First-principles data

| formula | symmetry | case | theory | remark | result |
|---|---|---|---|---|---|
| Tl4PbI6 | Pbam, #55 | - | r2SCAN+rVV10 | - | mean on site force constant (Tl) 21 N/m; mean on site force constant (Pb) 52 N/m; mean on site force constant (I) 33 N/m |
| KPrO2 | R-3m | electrons | hybrid DFT (HSE06) | - | Seebeck coefficient at 900 K (doping 1e+18 per cm³) -693 μV/K; Seebeck coefficient at 900 K (doping 1e+19 per cm³) -495 μV/K; Seebeck coefficient at 900 K (doping 1e+20 per cm³) -299 μV/K; Seebeck coefficient at 900 K (doping 1e+21 per cm³) -127 μV/K |
| ZnCl2 | Pna21 | at 300 K | r2SCAN+rVV10 | - | lattice thermal conductivity 0.93 W/(m K); isotopically pure lattice thermal conductivity 0.94 W/(m K); lattice thermal conductivity in 100 nm grains 0.80 W/(m K); lattice thermal diffusivity 0.59 mm²/s; isochoric heat capacity 1.59 MJ/(m³ K); heat capacity weighted anharmonic linewidth percent of frequency 3.0 |
| AgGa(SeO4)2 | C2/m, #12 | hole carriers | HSE06 with spin–orbit coupling | The holes are so heavy that they may hop rather than move in bands, which the calculation assumes | Seebeck coefficient at 600 K (doping 1e+18 per cm³) 800 μV/K; Seebeck coefficient at 600 K (doping 1e+19 per cm³) 601 μV/K; Seebeck coefficient at 600 K (doping 1e+20 per cm³) 402 μV/K; Seebeck coefficient at 600 K (doping 1e+21 per cm³) 201 μV/K |
| HfO2 | Pca21, #29 | free carriers (electrons) | r2SCAN with spin–orbit coupling | - | highest power factor over relaxation time (300 K) 17 ×10¹⁰ W/(m K² s); highest power factor over relaxation time (600 K) 39 ×10¹⁰ W/(m K² s); highest power factor over relaxation time (900 K) 53 ×10¹⁰ W/(m K² s) |
| ScAl3N4 | Cm, #8 | - | DFT (r2SCAN) | - | vibrational free energy (50 K) 90 meV/atom; vibrational free energy (100 K) 90 meV/atom; vibrational free energy (200 K) 86 meV/atom; vibrational free energy (298 K) 76 meV/atom; vibrational free energy (600 K) 17 meV/atom; vibrational free energy (1000 K) -114 meV/atom |
| Bi2Cu2O2SeS | P4mm, #99 | - | DFT (r2SCAN) | - | largest longitudinal e 0.96 C/m²; largest longitudinal d 9.5 pC/N; largest shear d 18.4 pC/N; size of hydrostatic d 9.1 pC/N; largest longitudinal g 22.8 mV m/N; largest thickness coupling k2 2.3 % |
| RuSbO4 | I41md | - | DFT (r2SCAN) | - | nearest neighbours (Ru–O) 2.00 Å; nearest neighbours (Sb–O) 2.00 Å |